Relaxed structures from a DFT study of Mg on Al's site at the perfect basal screw dislocation in AlN (P63mc)

They can include metastable forms and reference structures, such as a clean host or a free molecule. Learned potentials proposed many of the starting structures, and made any amorphous part.

The defect in the dipole's cell (Al287MgN288, charge -1), relaxed in r2SCAN:
576
Lattice="16.2484 -14.9327 1.5532 16.1962 14.9327 -1.5536 0 0 12.4276" pbc="T T T"
N 22.722 7.172 -0.647
Al 10.129 7.767 -0.6
Al 20.93 7.765 -0.474
N 20.935 9.665 -0.453
Al 11.934 10.24 -0.45
N 20.925 4.705 -0.37
Al 11.941 5.281 -0.388
N 11.926 7.174 -0.44
N 17.323 7.18 -0.365
Al 15.529 7.767 -0.359
N 15.532 9.661 -0.36
Al 17.324 10.254 -0.354
N 15.535 4.687 -0.281
Al 17.326 5.285 -0.291
N 17.324 12.15 -0.284
Al 15.529 12.741 -0.259
N 11.926 2.186 -0.163
Al 20.905 2.803 -0.226
N 17.314 2.198 -0.12
Al 15.527 2.79 -0.132
N 15.553 -0.297 0.116
N 20.906 -0.306 0.147
Al 17.34 0.3 0.088
Al 11.958 0.285 0.159
Al 22.681 0.3 0.219
N 3.777 2.199 0.186
Al 29.054 2.788 0.203
Al 15.558 -2.195 0.262
N 11.963 -2.801 0.358
Al 20.949 -2.2 0.361
N 10.2 -0.314 0.353
N 25.396 2.191 0.357
Al 10.176 -2.2 0.505
Al 7.442 2.785 0.518
N 10.164 -5.273 0.629
Al 22.754 -4.683 0.605
N 22.727 -2.802 0.552
N 7.44 4.68 0.579
Al 25.445 5.268 0.616
N 26.382 -5.271 0.927
Al 6.533 -4.676 0.937
Al 9.225 5.271 0.949
N 9.214 7.167 0.936
Al 23.641 7.761 0.881
N 6.521 -2.776 0.964
Al 26.402 -2.192 1.036
Al 23.662 2.773 1.048
N 23.657 4.684 0.984
N 26.464 -0.356 1.098
N 20.018 7.186 1.096
Al 12.835 7.763 1.122
N 12.84 9.649 1.11
Al 20.023 10.251 1.118
N 28.194 -2.813 1.202
Al 4.73 -2.202 1.176
N 9.178 2.181 1.235
N 12.845 4.684 1.193
Al 20.02 5.29 1.183
N 14.63 7.173 1.195
Al 18.224 7.77 1.18
N 18.227 9.666 1.191
Al 14.628 10.252 1.195
Al 6.482 0.32 1.307
N 18.226 4.696 1.269
Al 14.637 5.279 1.258
N 14.634 12.145 1.278
Al 18.224 12.739 1.278
N 4.721 -0.304 1.377
N 31.785 -0.294 1.445
Al 28.158 0.279 1.399
N 14.624 2.193 1.439
N 19.996 2.202 1.372
Al 12.837 2.79 1.376
Al 18.217 2.796 1.41
Al 1.121 0.301 1.467
N 14.655 -12.733 1.681
Al 18.243 -12.136 1.703
N 12.872 -0.306 1.728
N 18.238 -0.294 1.667
Al 14.651 0.293 1.653
Al 20.025 0.307 1.669
N 28.142 2.192 1.742
N 18.26 -10.237 1.843
N 14.66 -2.789 1.833
Al 18.253 -2.192 1.826
N 23.581 -0.319 1.821
Al 4.684 2.804 1.781
N 12.878 -10.244 1.925
Al 14.666 -9.654 1.858
Al 20.05 -9.642 1.928
N 14.661 -7.755 1.918
Al 18.257 -7.162 1.93
N 18.258 -5.268 1.917
Al 14.661 -4.685 1.916
N 20.041 -2.784 1.922
Al 12.867 -2.203 1.883
Al 9.223 0.268 1.899
N 6.438 2.172 1.939
Al 26.36 2.803 1.943
N 20.051 -7.751 2.014
Al 12.864 -7.17 1.991
N 12.868 -5.276 2.001
Al 20.055 -4.678 1.985
N 9.237 -2.783 2.104
Al 23.654 -2.172 2.111
N 26.386 4.706 2.114
Al 6.507 5.27 2.121
N 9.237 -7.758 2.175
Al 23.671 -7.166 2.23
N 23.677 -5.267 2.189
Al 9.248 -4.686 2.199
N 7.452 -5.266 2.465
Al 25.468 -4.654 2.464
Al 7.455 -2.195 2.506
Al 22.725 5.272 2.547
N 22.722 7.176 2.457
Al 10.13 7.767 2.503
N 25.451 -2.753 2.559
N 10.155 4.678 2.55
Al 20.93 7.766 2.633
N 3.82 -2.785 2.729
N 7.503 -0.299 2.714
N 22.667 2.194 2.732
N 20.924 4.708 2.736
Al 11.941 5.281 2.72
N 11.926 7.174 2.668
N 17.324 7.18 2.742
Al 15.529 7.768 2.748
N 15.532 9.661 2.747
N 20.934 9.666 2.654
Al 11.932 10.245 2.654
Al 29.084 -2.193 2.784
Mg 25.415 0.257 2.797
Al 10.151 2.793 2.776
N 15.535 4.687 2.827
Al 17.327 5.285 2.815
Al 17.324 10.255 2.753
N 17.324 12.15 2.823
Al 15.529 12.742 2.848
N 29.097 -0.299 2.945
N 11.926 2.186 2.944
Al 20.91 2.807 2.884
N 2.029 -0.295 2.993
Al 3.808 0.307 2.979
Al 30.869 0.298 3.015
N 17.315 2.2 2.988
Al 15.528 2.79 2.975
N 17.346 -12.733 3.233
N 15.555 -0.296 3.224
Al 17.342 0.301 3.197
Al 15.554 -12.14 3.25
N 20.92 -0.293 3.277
Al 11.958 0.284 3.266
Al 22.694 0.327 3.287
N 3.777 2.198 3.292
Al 29.056 2.795 3.304
N 15.568 -10.241 3.396
Al 17.358 -9.647 3.404
N 17.351 -2.782 3.39
Al 15.559 -2.194 3.37
N 20.959 -10.231 3.481
Al 11.97 -9.648 3.504
N 17.357 -7.752 3.475
Al 15.561 -7.166 3.471
N 15.563 -5.27 3.47
Al 17.357 -4.678 3.462
N 11.962 -2.802 3.465
Al 20.954 -2.189 3.473
N 10.2 -0.314 3.46
N 25.405 2.339 3.514
N 11.959 -7.749 3.552
Al 20.962 -7.164 3.583
N 20.964 -5.269 3.557
Al 11.96 -4.697 3.562
Al 10.176 -2.201 3.612
Al 7.442 2.786 3.625
Al 10.156 -7.181 3.717
N 10.163 -5.276 3.736
Al 22.758 -4.664 3.715
N 22.739 -2.771 3.676
N 7.44 4.681 3.685
Al 25.446 5.245 3.725
N 22.754 -7.765 3.757
N 26.383 -5.271 4.03
Al 6.534 -4.679 4.044
N 9.214 7.169 4.042
Al 23.644 7.754 3.988
N 6.521 -2.777 4.071
N 23.641 4.715 4.098
Al 9.225 5.272 4.055
Al 26.412 -2.157 4.181
Al 23.678 2.809 4.155
N 20.019 7.187 4.204
Al 12.834 7.765 4.229
N 12.839 9.654 4.217
Al 20.023 10.252 4.225
N 28.194 -2.806 4.309
Al 4.731 -2.203 4.283
N 9.177 2.181 4.342
N 12.845 4.684 4.3
Al 20.021 5.292 4.291
N 14.629 7.175 4.301
Al 18.225 7.77 4.287
N 18.227 9.666 4.298
Al 14.629 10.253 4.301
Al 6.482 0.32 4.413
N 18.227 4.699 4.377
Al 14.636 5.28 4.364
N 14.635 12.145 4.385
Al 18.224 12.739 4.385
N 4.721 -0.305 4.483
N 26.5 -0.323 4.452
Al 28.2 0.302 4.542
N 14.624 2.194 4.546
N 19.996 2.208 4.481
Al 12.837 2.79 4.483
Al 18.217 2.8 4.517
N 31.784 -0.292 4.551
Al 1.121 0.302 4.572
N 14.655 -12.732 4.787
Al 18.244 -12.135 4.809
N 12.872 -0.306 4.835
N 18.243 -0.292 4.777
Al 14.651 0.293 4.76
Al 20.029 0.316 4.784
N 18.261 -10.236 4.949
N 14.66 -2.789 4.94
Al 18.255 -2.19 4.934
N 28.167 2.213 4.856
Al 4.684 2.805 4.887
N 12.877 -10.237 5.032
Al 14.666 -9.651 4.964
Al 20.051 -9.641 5.034
N 14.663 -7.753 5.025
Al 18.258 -7.161 5.036
N 18.259 -5.267 5.024
Al 14.661 -4.684 5.023
N 20.043 -2.782 5.029
Al 12.867 -2.203 4.99
N 23.733 -0.284 5.013
Al 9.222 0.268 5.005
N 6.438 2.173 5.045
Al 26.38 2.825 5.037
N 20.052 -7.749 5.12
Al 12.866 -7.168 5.098
N 12.869 -5.274 5.109
Al 20.056 -4.676 5.092
N 9.237 -2.784 5.21
Al 23.684 -2.177 5.236
Al 6.507 5.27 5.227
N 9.24 -7.767 5.285
Al 23.669 -7.167 5.335
N 23.675 -5.268 5.295
Al 9.248 -4.687 5.305
N 26.387 4.716 5.253
N 7.453 -5.269 5.572
Al 25.469 -4.673 5.568
Al 7.455 -2.195 5.612
N 22.721 7.182 5.572
Al 10.131 7.764 5.611
N 25.454 -2.785 5.669
N 10.155 4.678 5.657
Al 22.724 5.28 5.658
Al 20.93 7.769 5.741
N 3.82 -2.784 5.836
N 7.502 -0.299 5.82
N 22.665 2.189 5.84
N 20.926 4.71 5.847
Al 11.941 5.281 5.826
N 11.927 7.174 5.774
N 17.323 7.181 5.849
N 20.934 9.668 5.761
Al 11.931 10.248 5.76
Al 29.088 -2.186 5.89
Al 25.475 0.286 5.891
Al 10.151 2.793 5.883
N 15.535 4.688 5.933
Al 17.327 5.286 5.923
Al 15.529 7.769 5.854
N 15.532 9.662 5.854
Al 17.325 10.255 5.86
N 17.325 12.15 5.93
Al 20.911 2.81 5.992
Al 15.53 12.742 5.956
N 2.028 -0.295 6.1
N 29.126 -0.294 6.075
Al 3.808 0.307 6.086
Al 30.888 0.302 6.132
N 11.926 2.186 6.05
N 17.314 2.2 6.094
Al 15.527 2.791 6.082
N 17.347 -12.732 6.339
N 15.555 -0.297 6.331
Al 17.341 0.302 6.304
Al 15.556 -12.138 6.356
N 20.944 -0.296 6.379
Al 11.957 0.284 6.372
Al 22.715 0.33 6.425
N 3.777 2.198 6.399
Al 29.07 2.799 6.415
N 15.569 -10.24 6.502
Al 17.358 -9.647 6.51
N 17.351 -2.782 6.496
Al 15.559 -2.195 6.476
N 20.959 -10.231 6.587
Al 11.973 -9.645 6.617
N 17.358 -7.751 6.582
Al 15.562 -7.165 6.578
N 15.563 -5.27 6.577
Al 17.357 -4.678 6.568
N 11.962 -2.802 6.572
Al 20.958 -2.193 6.58
N 10.199 -0.314 6.566
N 25.408 2.201 6.583
N 11.961 -7.747 6.66
Al 20.962 -7.164 6.689
N 20.965 -5.268 6.663
Al 11.96 -4.696 6.669
Al 10.176 -2.201 6.718
Al 7.442 2.785 6.731
Al 10.157 -7.18 6.821
N 10.163 -5.275 6.843
Al 22.76 -4.666 6.822
N 22.744 -2.77 6.784
N 7.44 4.68 6.792
Al 25.447 5.279 6.837
N 22.754 -7.765 6.863
N 26.385 -5.275 7.138
Al 6.534 -4.678 7.15
N 9.214 7.167 7.149
Al 23.641 7.765 7.098
N 6.522 -2.777 7.178
N 23.659 4.695 7.2
Al 9.225 5.27 7.162
Al 26.397 -2.179 7.263
Al 23.669 2.791 7.264
N 20.018 7.188 7.311
Al 12.834 7.767 7.335
N 12.838 9.657 7.322
Al 20.024 10.252 7.332
N 28.184 -2.795 7.414
Al 4.731 -2.203 7.39
N 9.178 2.181 7.448
N 12.845 4.683 7.407
Al 20.02 5.293 7.399
N 14.629 7.176 7.408
Al 18.224 7.771 7.395
N 18.228 9.666 7.405
Al 14.629 10.252 7.408
N 26.427 -0.301 7.457
Al 6.482 0.32 7.52
N 18.226 4.698 7.484
Al 14.636 5.28 7.471
N 14.632 12.146 7.492
Al 18.226 12.739 7.492
N 4.721 -0.305 7.59
Al 28.184 0.295 7.632
N 19.995 2.204 7.585
Al 12.837 2.79 7.589
Al 18.216 2.798 7.623
N 31.791 -0.294 7.665
Al 1.125 0.302 7.683
N 14.623 2.194 7.652
N 14.666 -12.729 7.898
Al 18.244 -12.135 7.916
N 12.871 -0.306 7.941
N 18.247 -0.293 7.88
Al 14.649 0.293 7.866
Al 20.033 0.312 7.886
N 14.659 -2.789 8.046
Al 18.255 -2.192 8.04
N 28.157 2.2 7.955
Al 4.684 2.804 7.994
N 12.883 -10.236 8.144
N 18.26 -10.237 8.056
Al 14.67 -9.65 8.073
Al 20.051 -9.642 8.14
N 14.663 -7.753 8.132
Al 18.258 -7.162 8.143
N 18.259 -5.268 8.13
Al 14.661 -4.685 8.13
N 20.043 -2.784 8.133
Al 12.866 -2.203 8.096
N 23.718 -0.289 8.136
Al 9.222 0.268 8.112
Al 26.376 2.801 8.133
N 20.052 -7.75 8.226
Al 12.866 -7.169 8.207
N 12.868 -5.275 8.217
Al 20.055 -4.678 8.199
N 6.438 2.173 8.152
N 9.237 -2.783 8.317
N 26.38 4.692 8.344
Al 6.507 5.268 8.334
N 9.237 -7.752 8.397
Al 23.669 -7.169 8.442
N 23.676 -5.27 8.402
Al 9.248 -4.685 8.411
Al 23.677 -2.183 8.351
N 7.452 -5.263 8.681
Al 25.469 -4.675 8.674
Al 7.455 -2.195 8.719
N 22.723 7.175 8.676
Al 10.131 7.763 8.718
N 25.455 -2.781 8.766
N 10.155 4.678 8.764
Al 22.727 5.271 8.762
Al 20.93 7.767 8.848
N 3.821 -2.785 8.944
N 7.502 -0.299 8.927
N 22.659 2.183 8.944
Al 11.941 5.28 8.933
N 11.927 7.173 8.88
N 20.935 9.666 8.868
Al 11.93 10.246 8.87
Al 29.085 -2.191 8.999
Al 25.439 0.279 8.992
Al 10.151 2.793 8.99
N 15.534 4.688 9.04
N 20.926 4.707 8.952
Al 17.326 5.285 9.029
N 17.323 7.181 8.956
Al 15.528 7.768 8.962
N 15.532 9.661 8.96
Al 17.324 10.254 8.967
N 17.325 12.15 9.037
Al 20.906 2.807 9.097
Al 15.53 12.741 9.062
N 2.032 -0.296 9.209
N 29.101 -0.299 9.168
Al 3.81 0.308 9.193
Al 30.875 0.297 9.235
N 11.926 2.186 9.157
N 17.313 2.199 9.199
Al 15.526 2.791 9.188
N 17.35 -12.733 9.448
N 15.553 -0.297 9.436
Al 17.339 0.301 9.407
Al 15.56 -12.139 9.467
N 20.934 -0.301 9.484
Al 11.957 0.285 9.479
N 3.778 2.199 9.507
Al 29.061 2.791 9.522
N 15.571 -10.24 9.612
Al 17.36 -9.647 9.618
N 17.349 -2.784 9.6
Al 15.558 -2.195 9.582
Al 22.702 0.322 9.551
N 20.958 -10.232 9.694
Al 11.97 -9.651 9.722
N 17.357 -7.752 9.689
Al 15.562 -7.166 9.686
N 15.563 -5.271 9.684
Al 17.357 -4.679 9.675
N 11.963 -2.801 9.679
Al 20.953 -2.198 9.687
N 10.199 -0.314 9.673
N 25.398 2.196 9.672
N 11.956 -7.752 9.768
Al 20.961 -7.167 9.796
N 20.963 -5.273 9.77
Al 11.961 -4.694 9.777
Al 10.176 -2.2 9.825
Al 7.442 2.786 9.839
Al 10.158 -7.171 9.931
Al 22.757 -4.674 9.93
N 22.738 -2.78 9.887
N 7.44 4.681 9.9
Al 25.446 5.268 9.939
N 22.753 -7.768 9.969
N 10.164 -5.271 9.951
N 26.384 -5.277 10.243
Al 23.641 7.76 10.204
Al 6.533 -4.675 10.258
N 6.521 -2.775 10.286
N 23.657 4.688 10.305
Al 9.226 5.27 10.271
N 9.215 7.167 10.257
Al 26.392 -2.189 10.369
Al 23.66 2.785 10.373
N 20.018 7.186 10.417
Al 12.834 7.764 10.442
N 12.839 9.652 10.428
Al 20.023 10.251 10.439
N 28.182 -2.798 10.523
Al 4.731 -2.202 10.497
N 26.415 -0.309 10.517
N 12.845 4.684 10.514
Al 20.02 5.291 10.505
N 14.629 7.174 10.515
Al 18.224 7.77 10.502
N 18.228 9.665 10.512
Al 14.629 10.251 10.515
Al 6.482 0.32 10.628
N 9.178 2.181 10.555
N 18.226 4.697 10.59
Al 14.636 5.28 10.578
N 14.635 12.143 10.597
Al 18.225 12.739 10.599
N 4.722 -0.304 10.698
Al 28.171 0.285 10.74
N 19.99 2.203 10.689
Al 12.837 2.79 10.697
Al 18.213 2.798 10.729
N 31.789 -0.295 10.765
Al 1.123 0.301 10.787
N 14.624 2.193 10.759
N 14.658 -12.733 11.003
Al 18.245 -12.135 11.024
N 12.872 -0.306 11.048
N 18.235 -0.296 10.983
Al 14.651 0.293 10.973
Al 20.019 0.309 10.988
Al 18.251 -2.194 11.145
N 28.147 2.192 11.06
Al 4.684 2.804 11.102
N 12.877 -10.243 11.249
N 18.261 -10.237 11.164
Al 14.667 -9.653 11.18
Al 20.051 -9.643 11.248
N 14.661 -7.755 11.239
N 18.256 -5.27 11.237
Al 14.661 -4.685 11.237
N 14.659 -2.79 11.153
N 20.037 -2.791 11.237
Al 12.867 -2.202 11.204
N 23.707 -0.296 11.223
Al 9.223 0.268 11.22
Al 26.367 2.792 11.244
N 20.051 -7.752 11.333
Al 12.864 -7.171 11.314
Al 18.257 -7.163 11.25
N 12.868 -5.277 11.323
Al 20.053 -4.683 11.305
N 6.438 2.173 11.26
N 9.237 -2.781 11.425
N 26.377 4.686 11.445
Al 6.507 5.269 11.443
N 9.239 -7.759 11.5
Al 23.669 -7.175 11.548
N 23.674 -5.281 11.506
Al 9.248 -4.683 11.519
Al 23.67 -2.192 11.455
N 7.453 -5.266 11.787
Al 25.465 -4.681 11.78
Al 7.454 -2.193 11.827
N 25.446 -2.794 11.864
N 10.155 4.677 11.871
Al 22.727 5.267 11.87
N 7.503 -0.298 12.035
N 22.654 2.176 12.043
N 3.82 -2.785 12.05
Al 29.087 -2.193 12.109
Al 25.439 0.254 12.099
Al 10.151 2.793 12.097
N 2.029 -0.295 12.315
N 29.117 -0.301 12.261
Al 3.809 0.308 12.3
Al 30.878 0.298 12.337
N 17.347 -12.733 12.554
Al 15.556 -12.14 12.573
N 15.569 -10.242 12.717
Al 17.358 -9.648 12.725
N 17.35 -2.784 12.709
N 20.959 -10.231 12.802
Al 11.967 -9.655 12.828
N 17.357 -7.753 12.796
Al 15.561 -7.166 12.792
N 15.563 -5.271 12.791
Al 17.357 -4.679 12.782
N 11.956 -7.755 12.874
Al 20.959 -7.169 12.904
N 20.958 -5.277 12.877
Al 11.961 -4.694 12.883
Al 10.157 -7.174 13.037
N 22.754 -7.766 13.079
